* antipolar orthorhombic (Pbca) HfO2 with N on 1.56% of the anion sites and F on 1.56% of the anion sites, stress-free, Hf32O62NF cell: r2SCAN+rVV10 ECN of F 3.0, average length of bonds to F 2.243 Å